HSE run on bixbyite indium(III) oxide in Ia-3, No. 206, technetium substitutional on indium, charge +3, spin 1/2, on the In site with 6 O at a mean 2.19 Å, about C2 symmetry, nucleus: In with 6 O at 2.10 to 2.39 Å, 3.92 Å from the atom with the most spin, mean of 2 alike (remark: the isotropic part lacks core polarization) finished: isotropic ¹¹⁵In hyperfine coupling a = 10.9 MHz, axial ¹¹⁵In hyperfine coupling b (A∥ = a + 2b) = 0.67 MHz
DD-PBE0 on HSE06 geometries run on InP (indium(III) phosphide), gallium substitutional on phosphorus, charge 0, spin 1, about C3v symmetry, nucleus: In with 4 P at 2.56 Å, 4.92 Å from the atom with the most spin, mean of 3 alike (remark: the ground state is unsure; the isotropic part lacks core polarization) finished: isotropic ¹¹⁵In hyperfine coupling a = -11.7 MHz, axial ¹¹⁵In hyperfine coupling b (A∥ = a + 2b) = -0.37 MHz